Calculated properties

HSE06 on r2SCAN geometries gives an In atom (neighbours O at 2.08, 2.19, 2.21, 2.22 and 2.42 Å; nearest metal Zn at 2.95 Å; 2.14 Å from the defect) with the most spin in its sphere at an O vacancy (charge +1; the missing O was bonded to 1 In and 3 Zn; nearest metals Zn at 1.9 Å, Zn at 2.1 Å, In at 2.1 Å, Zn at 2.5 Å and Ga at 3.3 Å) in amorphous form of InGaZnO4 (remark: a learned potential made the glass; it may ionize in a larger cell; this form is never the stable one in HSE06) a s contribution to the local spin moment in the PAW sphere of 0.089 electrons, a spin-up minus spin-down p occupancy of the atom's PAW sphere of 0.043 electrons and a d-orbital spin population in the atom's PAW sphere of 0.007 electrons.